Calculations on orthorhombic BiO(IO$_3$) (space group #29) (using the r2SCAN-rVV10 relaxed structure) with DD-r2SCANH with spin-orbit coupling yield a calculated band gap of 3.84 eV. In experiments on it, the optical gap is 3.27 eV (indirect, hydrothermal photocatalyst powder, UV-vis diffuse reflectance Tauc).